compound  case  theory  distance from the selenium centre to a ligand sulfur atom [Å]  angle S-Se-S [deg]
gaseous Se(SH)2  name: bis(sulfanyl)selenium  ωB97X-D3(BJ)  2.179  104